Computed values

r²SCAN run on MgAlSi (Pnma) finished: photon-energy span of the hyperbolic band = 0.00 eV, C* (CIE L*C*h) = 9, perceptual lightness L* = 79, redness (a*) = 2, CIELAB b* = -9, lowest plasma energy ħω_p over all polarisations = 3.34 eV
r²SCAN run on KLu2Zn4Ge2 (P-3m1) finished: E_f = -0.43 eV/atom
r²SCAN run on LiSc2Os (Fm-3m) finished: magnetic moment per atom = 0.00 μ_B/atom
r²SCAN run on SrB6 (Pm-3m) finished: crystallographic density D_x = 3.45 g/cm3, energy relative to the most stable decomposition products = -253 meV/atom, density of states at the Fermi energy = 0.01 per eV per atom; vs measured: density = 3.39 g/cm³